DFT results

* CaRhSi3 (space group I4mm): r²SCAN wavelength of the dip in reflectivity 510 nm, dip reflectivity R_dip 45 %
* NiAl2Si2 (space group Immm): r²SCAN wavelength of the dip in reflectivity 700 nm, dip reflectivity R_dip 51 %